At the r2SCAN+rVV10 with HSE06 band edges level, N replacing O (NO) in tungsten oxytetrafluoride (I4) (remark: further charges may be stable) shows an emission width at 300 K (electron capture at charge 0) of 0.69 eV. According to DFT-r2SCAN, the (101) MoSi2-type Hf2Cu surface (Hf-terminated, with Hf beneath) has a work function of 3.66 eV. At the r2SCAN+rVV10 level, the (101) AgMg2GaTe4 surface (I-42m) (terminated by a half-occupied layer of Ag, with Te beneath, from the bulk band edges) shows an ionization potential of 5.50 eV. At the DFT-r2SCAN level, La2Sc2Sn2O (I4/mmm) shows a formation energy of -1.58 eV per atom.